Simulation summary

Crystal  Symmetry  Theory  Largest atomic moment [μB]  Magnetisation [T]  Size of the spin polarisation at Fermi level [%]  Lead of parallel spins over the best other order [meV per magnetic atom]
triclinic Hg$_8$Cd$_7$IrTe$_8$Se$_8$  P1  r2SCAN+rVV10  1.31  0.00  0.00  -27
cubic Zr$_{31}$VN$_{32}$  Pm$\bar{3}$m  r²SCAN  1.83  0.00  0.00  -24